DFT results

ZrGeSeTe3 (Cmc21) by r2SCAN+D3(BJ)-ATM (remark: doubtful: it includes the strain energy of another functional's geometry) => E_f -0.70 eV atom⁻¹